Calculations on VNiLa₂O₆ [R3̄, no. 148] with r²SCAN+rVV10 yield a V/N of 11.7 Å³ per atom.
Calculations on Bi₂NiRuHf₂ [I4̄2d, no. 122] with GGA-PBEsol yield an electron effective mass of 0.58 mₑ.
Calculations on eriochalcite (H₄CuO₂Cl₂) (at 5 GPa) with GW (G₀W₀@r²SCAN) yield a theoretical band-gap energy of 3.59 eV.
With PET-OMat-S (machine-learned potential), we obtain for CuIr₆Fe [P4/mmm, no. 123] a bulk elastic modulus of 289 GPa.
Calculations on Ti3Ni4Ge2Si2 [Immm] with r²SCAN yield a V/N of 13.2 Å³ per atom.
With HSE, we obtain for NiBa₂O₄ [Fd3̄m, no. 227] a largest on-site spin moment of 2.048 μ_B.
With GGA-PBEsol, we obtain for Ga₄Sc₅ [C2/m, no. 12] a Debye temperature ΘD from the average sound velocity of 338.5 K.
With r²SCAN+D3(BJ), we obtain for Pt₄SnS₁₀ [C2/m, no. 12] a V/N of 19.8 Å³ per atom.
Calculations on Sc₄GeSe₃ [P2/c, no. 13] (-1% biaxial strain in the (001) plane) with r²SCAN yield an electronic density of states near the Fermi level (within about 0.4 eV) of 0.418 states/eV per atom, an E_strain of 2.007 meV/atom and a direction-averaged in-plane stress σip (positive for tension) of -1.477 GPa.
With HSE, we obtain for KBrCl₆ [C2/m, no. 12] a theoretical band-gap energy of 3.12 eV.
With optB88-vdW, we obtain for Sc₄SiPS₂ [Cmme, no. 67] (remark: doubtful: it includes the strain energy of another functional's geometry) a formation energy per atom of -1.74 eV/atom.
Calculations on Mo₂BaO₄ [I4₁/amd, no. 141] with HSE yield a net magnetization of 0.00 Bohr magnetons per atom.